First-principles data

Calculations on Ti4Li3O8 [P-4m2] with GGA-PBEsol (remark: the magnetic order is undecided) yield a largest atom-resolved magnetic moment of 0.23 μB, a saturation magnetic polarisation Js of 0.04 T, an unsigned degree of spin polarisation at EF of 41 % and an E(lowest non-FM order) − E(FM) of -1 meV per magnetic atom.
Calculations on PbPd2Pm [Fm-3m] with r²SCAN yield a ρ_calc of 11.23 g cm⁻³ and a DOS at EF of 0.592 per eV per atom.
With r²SCAN+rVV10, we obtain for the NOF3 (31-2) surface [Cc] a surface energy of 0.11 J m-2.
With r²SCAN, we obtain for Al4Si3O12 [I4122] a highest principal lattice thermal conductivity (LTC) at room temperature from an r2SCAN phonon BTE calculation of 11.35 W/(m·K).